Calculated properties

MS-B86bl gives cubic MgScRhPt (F-43m) an average DOS within approximately ±0.2 eV of the Fermi level of 0.447 states/eV per atom and a mean magnitude of the group velocity on the Fermi surface of 4.069 10⁵ m/s.